DFT results

Compound & Space group & System & Theory & Remark & Result & observed \\
\hline
Ba2ZrTiO6 & Cm & neutral O vacancy (next to 1 Ti), 30-atom cell, from the pure elements & r²SCAN & doubtful: it includes the strain energy of another functional's geometry & formation energy 5.96 eV & - \\
CdZn$_{5}$S$_{3}$O$_{3}$ & P3m1 & - & r²SCAN & - & C33 169.2 GPa; C44 19.74 GPa; maximum zone-centre vibrational frequency of the computational cell 550.8 1/cm; ν (Hill average) 0.367; polycrystalline longitudinal sound velocity 5.188 km/s; speed of sound (shear waves, polycrystal) 2.381 km/s & - \\
ordered Hf$_{0.6}$Zr$_{0.4}$S$_{2}$ & C2/m & - & PBE+D3(BJ) & - & volume 21.7 Å³ per atom & - \\
Cr2MoSi & Ama2 & - & GGA-PBE & - & D$_{calc}$ 7.470 g cm⁻³; mean nearest-neighbor separation 2.379 Å; cell length a 4.627 Å; length of lattice vector b 6.617 Å; lattice parameter c 6.622 Å; average bond length from Cr to its 14 closest atoms 2.707 Å & - \\
H$_{6}$AlO$_{4}$Cl & C2/c & - & HSE06@PBE & - & calculated maximum gap around the Fermi energy 7.066 eV; calculated energy gap between occupied and unoccupied states 7.066 eV & - \\
hafnium silicate (HfSiO$_{4}$) & I4$_{1}$/amd & (110) face, slab thickness = 9.4 Å & GGA-PBE & - & ionization potential (IP) 7.86 eV & - \\
tetrataenite (NiFe) & - & (101) face, slab thickness = 12.3 Å & r²SCAN & - & calculated energy band gap 0.00 eV & - \\
BiSbSTe2 & R3m & - & PBE+D3(BJ) & - & volume 29.5 Å³ per atom & - \\
CsKZnS$_{2}$O$_{6}$ & R3m & - & SevenNet-0 (machine-learned potential) & - & volume 16.0 Å³ per atom & - \\
cerium rhodium phosphide CeRh$_{2}$P$_{2}$ & P4/nmm & (100) face, slab thickness = 6.2 Å & GGA-PBEsol & - & calculated energy band gap 0.00 eV & - \\
hafnium tantalum telluride HfTaTe$_{4}$ & P-3m1 & - & PBE+D3(BJ) & - & D(E) averaged from about 0.4 eV below to about 0.4 eV above E$_{F}$ 0.454 states/eV per atom & - \\
Ta2Si & I4/mcm & (101) surface, 9.8 Å film & WC & - & calculated energy band gap 0.00 eV & bulk Ta2Si (I4/mcm): band gap 0 eV (metallic, no gap) \\
ordered Nb$_{0.8}$Ta$_{0.2}$C & Amm2 & - & GGA-PBE & - & volume 11.6 Å³ per atom & - \\
ordered Si$_{0.5}$Ge$_{0.5}$ & Cm & B replacing Si (site 3 of 5), site fraction 1/15 & GGA-PBE & - & cell length a 13.05 Å; length of lattice vector b 3.909 Å; lattice parameter c 9.610 Å; doped-site bond distance d$_{avg}$, averaged over the 4 nearest neighbours 2.102 Å; relative change in volume per atom -3.120 % & - \\
BiSbTe$_{3}$ & R3m & 2D slab, 1-layer-thick film & LDA & doubtful: it includes the strain energy of another functional's geometry & formation enthalpy -0.09 eV/atom & - \\
Cs$_{3}$Rb$_{3}$Cl$_{3}$I$_{2}$Br & Cmm2 & - & GGA-PBEsol & - & volume 36.3 Å³ per atom & - \\